First-principles data

crystal	space group	system	method	remark	result
atomic H adsorbed on Si-terminated NbSi₂(10-12) precovered with 11.7 H per nm²	-	1.53 nm² of surface per periodic cell	r2SCAN+rVV10//rev-vdW-DF2	the same calculation in rev-vdW-DF2 missed its lab check on clean surfaces	energy of formation from H₂(g) 0.04 eV; adsorption energy difference from the bare surface (positive if weaker) 0.58 eV
GeO₂ on (001)-oriented Ge	-	Ge atom (bonded to 3 O at 1.75 to 1.78 Å and 1 Ge at 2.62 Å; 1.5 Å from the defect's centre; 2.3 Å into the amorphous GeO2 from the interface) at an O vacancy (charge 0; 2.6 Å into the amorphous GeO2 from the interface) in a stack	DFT-HSE06	one small model of the interface	ground-state Ge partial charge from intrinsic atomic orbitals 1.25 e
surface reaction CoH(PF₃)₄(ads) → CoH(PF₃)₃(ads) + PF₃(ads) on Co/Si-terminated CoSi(100) with preadsorbed Si at a coverage of 14.1 nm⁻²	-	1.56 nm² of surface per periodic cell	RPBE//rev-vdW-DF2	the reactant is unbound in this method, so this means little	activation energy from the adsorbed reactant 1.87 eV
CH₃CH₂OH* → CH₃CHOH* + H* on Ir(111) precovered with 1.9 hfac nm⁻²	-	1.61 nm² cell, hfac: hexafluoroacetylacetonate	optB88-vdW//rev-vdW-DF2	not checked against measurements	reaction energy for separately adsorbed reactants and products 0.19 eV
amorphous In-Zn oxide (In:Zn = 1:2)	-	O atom (bonded to 2 In and 1 Zn; to 2 In and 2 Zn without the defect; 3.09 Å from the defect) at an O vacancy holding one H (charge -1; as H on metal; the missing O was bonded to 2 In and 2 Zn; nearest metals Zn at 1.9 Å, In at 2.1 Å, Zn at 2.4 Å, In at 2.5 Å and Zn at 2.9 Å)	HSE06 on r2SCAN geometries	such values missed their lab check; a learned potential made the glass; it may ionize in a larger cell; metals trap two of the electrons, and in HSE06 such forms are almost never as stable as charge +1; includes a lasting rearrangement of the glass; the sign means little, as η is near 1	¹⁷O C_Q -3.14 MHz
amorphous In-Zn oxide (In:Zn = 1:3)	-	In atom (bonded to 6 O at 2.13 to 2.27 Å), defect-free, quenched sample 6	HSE06 on r2SCAN geometries	such values missed their lab check, which had only other elements; a learned potential made the glass	¹¹⁵In C_Q -135 MHz
alpha-Al2O3	R-3c	Au on Al's site, net spin 1 μB at charge +1 and 2 μB at charge 0	DFT-r2SCAN	the carrier changes its orbital on the way; from an extrapolated curve; such barriers missed their lab check, and real ones can be far lower	classical hole trapping barrier from configuration-coordinate potential energy curves, defect charge 0 before capture 0.10 eV
reaction Rh(MeCp)* → Rh* + (MeCp)* on Rh(100)	-	-	harmonic transition-state theory on optB88-vdW//rev-vdW-DF2	the same calculation in rev-vdW-DF2 missed its lab check on barriers	lg(k_rev/s⁻¹) at 300 °C, site-normalised, unit coverages 9.3
a-Ga₂O₃	-	Ga atom (bonded to 6 O; 2.43 Å from the defect) at interstitial H (charge +1; as a hydroxyl; nearest metals Ga at 2.4 Å, Ga at 2.4 Å, Ga at 2.5 Å, Ga at 2.5 Å and Ga at 2.6 Å)	DFT-r2SCAN	not checked against measurements; a learned potential made the glass; without the cell's charged background, about 0.2 eV higher per unit of positive charge; with the core hole its sign may differ	initial-state contribution to the Ga 1s binding energy shift from the average over Ga atoms in the defect-free film -0.21 eV; initial-state Ga 1s core-level binding energy shift relative to the same atom in the defect-free structure 0.39 eV
P substituting for Al at the coincidence interface of IrAl(110) with Ta-terminated WC-type TaN(0001)	-	Γ = 1/1.14 atoms/nm², 9:16 interface supercell, twisted by 5.9°, TaN lattice strained -0.4% and -4.2%	DFT-PBEsol	the same calculation in r2SCAN missed its lab check; an idealized interface, with no sites tried inside the TaN; the conductor would break within itself first	Rice-Wang change in work of separation per solute atom, solute on the TaN fracture surface (negative if embrittling) 0.26 eV
Cu-Al compound Cu₂Al₃	P-3m1	randomly distributed Al vacancies, c = 6.0/100 per lattice site, or 10% relative to Al sites only	LDA on PBEsol geometries	-	electronic density of states at the Fermi energy, N(EF) 0.23 states/(eV atom)
amorphous indium gallium oxide with an atomic In:Ga ratio of 1:2	-	O atom (of a hydroxyl; neighbours Ga at 2.00 Å (which has 5 O), Ga at 2.14 Å (6 O), In at 2.32 Å (5 O); H at 0.987 Å; 0.99 Å from the defect) at interstitial H (charge -1; as a hydroxyl; nearest metals Ga at 2.5 Å, Ga at 2.5 Å, Ga at 2.5 Å, Ga at 2.6 Å and In at 2.8 Å)	LAK on r2SCAN geometries	such values missed their lab check; a learned potential made the glass; metals trap two of the electrons, and in HSE06 such forms are almost never as stable as charge +1; includes a lasting rearrangement of the glass	¹⁷O C_Q -4.33 MHz; electric field gradient asymmetry parameter 0.47
hydroxylated monoclinic HfO2(001), with 7.6 bridging OH per nm²	-	loss peak (mostly the O-H stretch of weakly hydrogen-bonded OH bonded to two Hf) in the infrared difference spectrum (after less before, reacting groups only, field normal to the surface, 20 cm-1 line width) of the step O-H* + O-MoO2Cl* → (O)2MoO2* + HCl (earlier: MoO2Cl2 binds at O-H and loses Cl as HCl), 1.1 nm² cell	r2SCAN+rVV10	such values missed their lab check in r2SCAN+rVV10; the product may have lower forms	wave number (harmonic) 3734 cm⁻¹
fluorinated silica glass (SiOF) at 7 at.% F (simulated as Si₃₆F₈O₆₈)	-	reaction Si-O + H2S → Si-SH + H-O of one molecule with one Si-O bond, average of 3 typical bonds	r2SCAN+rVV10	barely checked against measurements; the glass is a bond-switching model; probably about 0.2 eV too low, to judge by coupled cluster on molecules; at some sites the attacked bond doesn't fully break	transition-state energy relative to the gas-phase molecule and pristine glass 2.11 eV; ΔE‡ relative to the molecule's lowest minimum beside the bond 2.33 eV
Si(100)-(2×1) with a monolayer of hydrogen (one H on every dimerized Si)	-	reaction Si-H* + Al2Me6 → Si-Al2Me5* + CH4 (ligand exchange on a hydrogen-ended surface), calculated in a cell of 1.18 square nanometers	HSE06-D3(BJ)//r2SCAN+rVV10 with a ωB97M-V cluster correction	not checked against measurements	energy change on reactant adsorption (adsorbed minus separated) -0.60 eV; energy of the separated products relative to the separated reactants -0.86 eV; energy of reaction with all products still adsorbed, relative to the isolated reactants -1.06 eV; energy required to desorb the gaseous product 0.20 eV
short-circuited Ru(0001)/Hf₀.₅Zr₀.₅O₂(111)/Ru(0001) capacitor with a polar Pca2_1 film	-	6 cation planes thick, ordered alloy, hcp Ru strained to fit the film, abrupt single-domain model, polarization counted from cubic fluorite, with Sn in place of all the outermost cations at its top interface, polarized toward the top interface, at the interface that the polarization points away from	r2SCAN+rVV10	not checked against measurements	area-normalised count of contacts from film hafnium to electrode ruthenium 15.5 per nm²; minimum distance between Hf in the film and Ru in the electrode 3.01 Å; average Hf(film)–Ru(electrode) contact distance 3.43 Å
4H-carborundum	-	Nᵢ-Ti_{Si} associate, ground-state configuration in each charge state	DD-r2SCAN	the spin is unsure; its two charges lie on unlike sites or axes; not checked against measurements	(+1/0) defect level above the top of the valence band 0.60 eV; pressure coefficient of ε(+1/0) − EV 7 meV/GPa; pressure coefficient of the depth of the (+1/0) charge transition level below the conduction band edge -4 meV/GPa
surface step CpAlH2(a) → CpAlH(a) + H(a) on a RhAl(110) slab terminated by both Al and Rh	-	-	optB88-vdW//rev-vdW-DF2	the same calculation in rev-vdW-DF2 missed its lab check; an adsorbate's ring lies on the surface, and has nearly left its metal	activation energy from the adsorbed reactant 0.07 eV
(111) face of bare palladium	-	ordered monolayer of the carboxylic acid C5H10O2 (R-COOH → RCOO* + ½ H2, R = butyl), Γ = 3.81 molecules nm⁻², 1/cell	BEEF-vdW on rev-vdW-DF2 geometries	not checked against measurements; r2SCAN+rVV10's magnetism here may be an artefact	per-molecule reaction energy ΔEr (from the uncoated surface and gaseous reactant, ΔEr < 0 favorable) -0.13 eV; work function of the surface without the monolayer 5.47 eV
amorphous indium zinc oxide with an atomic In:Zn ratio of 1:5	-	O atom (bonded to 4 Zn; 3.03 Å from the defect) at an O vacancy (charge +2; the missing O was bonded to 1 In and 3 Zn; nearest metals Zn at 2.2 Å, In at 2.3 Å, Zn at 2.3 Å, Zn at 2.5 Å and Zn at 3.3 Å)	DFT-r2SCAN	not checked against measurements; a learned potential made the glass; without the cell's charged background, about 0.2 eV higher per unit of positive charge; with the core hole its sign may differ	initial-state contribution to the O 1s binding energy shift from the average over O atoms in the defect-free film 0.33 eV; initial-state O 1s core-level binding energy shift relative to the same atom in the defect-free structure 0.30 eV
antipolar o-ZrO₂ (Pbca) doped with 6.25 cat.% Al and with H on 3.12% of the anion sites	-	zero stress, one Zr₃₀Al₂O₆₂H₂ special quasirandom structure (SQS)	r2SCAN+rVV10	not checked against measurements	energy above the polar orthorhombic phase (Pca2_1) 5.8 meV per formula unit
Bi_2 cluster on the clean TaC(100) surface	-	most favorable adsorption geometry found, cluster unreacted with the surface	DFT-PBEsol	the same calculation in r2SCAN+rVV10 missed its lab check	energy per atom to break the cluster up completely into isolated adatoms on the surface -0.12 eV; detachment energy of one atom to an isolated adatom -0.25 eV; per-atom atomization energy of the supported cluster, to free atoms and the bare surface 3.11 eV
wurtzite gallium(III) nitride	-	V_{N}-Mn_{Ga} associate, charge +1, spin 2, about Cs symmetry, nucleus: Ga with 4 N at 1.93 to 1.95 Å, 3.23 Å from the atom with the most spin, mean of 2 alike	PBEsol on HSE06 geometries	the isotropic part lacks core polarization	isotropic hf interaction constant a of ⁶⁹Ga 19.4 MHz; b(⁶⁹Ga) (axial hf term, A∥ = a + 2b) 1.52 MHz
a-InGaZnO₄	-	Zn atom (bonded to 4 O; 3.90 Å from the defect) (the lower in coupling of 2 such) at an O vacancy holding one H (charge -1; as H on metal; the missing O was bonded to 2 In, 1 Ga and 1 Zn; nearest metals In at 1.8 Å, Zn at 1.9 Å, Ga at 2.3 Å, In at 2.6 Å and Zn at 3.0 Å)	HSE06 on r2SCAN geometries	such values missed their lab check; a learned potential made the glass; it may ionize in a larger cell; metals trap two of the electrons, and in HSE06 such forms are almost never as stable as charge +1; the sign means little, as η is near 1	C_Q(⁶⁷Zn) -23.5 MHz